First-principles data

Within r2SCAN+rVV10, NaLiSe in Pnma is found to have a net spin moment of 0.00 μB per atom.
Tb2C2Te in C2/c was studied in Boltzmann equation in r2SCAN, where its fractional contribution of intermode tunnelling to κ$_{ph}$ at T = 300 K from the phonon Boltzmann equation in r2SCAN equals 5.42 % and its r2SCAN Boltzmann-equation mean phonon linewidth relative to frequency at 300 K equals 2.61 %.
Within r2SCAN, LaIrGe$_3$ in I4mm is found to have a mean atomic volume of 20.0 Å³/atom.
Na$_2$BaGeO$_4$ in I$\bar{4}$2m was studied in HSE06, where its mean atomic volume equals 14.8 Å³/atom.
CaCr4C4 in I4/m was studied in r2SCAN, where its enthalpy of formation equals -0.07 eV/atom.
Within a fit to the RPA's screening (on r2SCAN's bands), orthorhombic CaGe$_2$O$_5$ is found to have an inverse screening length μ of 1.46 Å⁻¹.
Within r2SCAN, HfZr$_3$O$_8$ in I$\bar{4}$2m is found to have a r2SCAN-calculated ε$_{inf}$ of 4.99.
Within HSE06, barite-type barium manganate is found to have a calculated VBM–CBM gap of 1.79 eV.
Ba$_4$SnAs$_4$ in P4$_2$/nmc was studied in r2SCAN+rVV10, where its enthalpy of formation equals -1.19 eV/atom.
Within r2SCAN0, tetragonal barium yttrium tantalate is found to have an enthalpy of formation of -3.52 eV/atom.
CsLi$_6$NbO$_6$ in R$\bar{3}$m (temperature: 300, mass of: Cs, mass: 85.5) was studied in Boltzmann equation in the hybrid HSE06, with Cs's mass set to 85.5, where its average lattice thermal conductivity at 300 K from the Boltzmann transport equation (HSE06, mass of one element changed) equals 5.74 W/m-K, its largest eigenvalue of the κ$_l$ tensor at 300 K (Peierls–Boltzmann equation, HSE06, mass of one species rescaled) equals 5.99 W/m-K, its HSE06 Boltzmann-transport lattice thermal conductivity κ$_l$ along the poorest-conducting direction at 300 K after mass substitution on one element equals 5.62 W/m-K, its κ$_L$,max/κ$_L$,min at 300 K (HSE06 phonon BTE, mass of one element altered) equals 1.07, its average κ$_L$ without isotope scattering at 300 K (HSE06 BTE, one element's mass modified) equals 5.78 W/m-K and its HSE06-BTE average phonon linewidth normalized by frequency at 300 K with mass substitution on one element equals 2.74 %.
Within r2SCAN+rVV10, KLaNb$_2$O$_7$ in Amm2 is found to have an enthalpy of formation of -3.12 eV/atom.
Within r2SCAN, NbCuGe in Pnma is found to have a hyperbolic window width ΔE of 0.00 eV, a metric chroma (C*) of 2, a L* colour parameter of 77, an a* value of 0.00, a CIE b* of 2 and a minimum plasma energy over polarizations of 1.82 eV.
Measurements on Ba2LaBiO6 (C2/m) find an optical gap of 1.77 eV (monoclinic double perovskite, powder, diffuse reflectance). Within r2SCAN, Ba$_2$LaBiO$_6$ in C2/m is found to have a calculated VBM–CBM gap of 2.62 eV.
Within the bands' velocities (r2SCAN, with PBEsol's spin-orbit correction), TaNb$_{12}$Al$_3$ in Pmmm is found to have a bare plasma frequency from the r2SCAN functional, after any correction for spin-orbit effects of 2.87 eV.
Within r2SCAN, the (100) face of HZO in P$\bar{4}$m2 is found to have a specific surface energy of 1.52 J/m².